First-principles data

- amorphous Al2O3 surface at a coverage of 7.2 OH per nm², Si atom (bonded to 3 O and C) of intact adsorbed SiPh(OMe)3, at a coverage of 0.45/nm²: HSE06 ΔSCF on r²SCAN+rVV10 geometries (remark: its lab check passed, but had no case like this; one small patch, and a learned potential made the glass; the surface is metastable, as it has a lower form) core-level Si 2p3/2 binding energy (from the vacuum level of the adsorbate-free surface, calibrated to one measured line) 107.89 eV
- Si0.5Ge0.5(100)-(2×1) slab whose dimer atoms each carry one Cl, surface Si atom (bonded to 3 Ge, and to O of the adsorbate; 3.2 Å below the adsorbate-free surface's top heavy atom) beside reacted O2 (split into 2 × O (on Si)), at a coverage of 0.82/nm²: HSE06 ΔSCF on r²SCAN+rVV10 geometries (remark: one random arrangement of the alloy; other products may be lower) core-level Si 2p3/2 binding energy (from the vacuum level of the adsorbate-free surface, calibrated to one measured line) 106.11 eV, core-level Si 2p3/2 binding-energy shift (relative to the substrate's own line) 0.68 eV
- clean Si(100)-p(2×2) with buckled dimers, surface Si atom (bonded to 3 Si, and to W of the adsorbate; 0.2 Å below the adsorbate-free surface's top heavy atom; one of 2 alike) beside reacted WCl5 (split into Cl3W (on Si) and 2 × Cl (on Si)), at a coverage of 0.85/nm²: HSE06 ΔSCF on r²SCAN+rVV10 geometries (remark: its lab check passed, but had no case like this; other products may be lower) core-level Si 2p3/2 binding energy (from the vacuum level of the adsorbate-free surface, calibrated to one measured line) 104.34 eV, core-level Si 2p3/2 binding-energy shift (relative to the substrate's own line) 0.05 eV